compound; space group; theory; mean atomic volume [A^3/atom]
dichromium carbide (Cr2C); P-3m1; r2SCAN; 10
Ca7Cd25Al16As16S32; R3m; r²SCAN+rVV10; 23